DFT results

| formula | space group | system | functional | remark | result |
|---|---|---|---|---|---|
| SeO2 | P42/mbc | +1.5% shear strain between [110] and [001] | r²SCAN+D3(BJ) | - | energy difference ΔE with respect to the unstrained lattice 0.097 meV atom⁻¹; tangential stress 0.135 GPa |
| CdAgAsS4 | I-4 | - | BEEF-vdW | without LO-TO splitting | top zone-centre optical mode 364 cm^-1 |